Computed values

GW (G0W0 from HSE06) gives Ca2ZnO3 in Cmc21 a calculated energy band gap of 5.11 eV.
DFT-r2SCAN gives orthorhombic Ir$_{5}$CaSi$_{3}$ in Pnma, orthorhombic a magnetic moment of 0.00 μ_B/atom.